First-principles data

compound & system & method & remark & result \\
\hline
α-quartz SiO2(0001) with a silanol number of 9.7 OH/nm² (all geminal) & etch step (*O)2SiF2 + PF5(g) → (*O)SiF3 + *OPF4 (PF5 breaking the Si-O back bond), computational cell spanning 1.44 nm² in the surface plane & r2SCAN+rVV10 & - & calculated gap of the thin slab with its surface states (before the step) 6.22 eV; calculated gap of the thin slab with its surface states (at the transition state) 6.03 eV; calculated gap of the thin slab with its surface states (with the products adsorbed) 6.10 eV \\
Si(111), with one H on each top Si atom & etch step (*Si)3SiBr + HF(g) → (*Si)2SiBrF + *SiH (HF breaking the Si-Si back bond), 1.15 nm² cell & r2SCAN+rVV10 & its k-points omit Γ, so the gap may be too wide & calculated gap of the thin slab with its surface states (before the step) 1.43 eV \\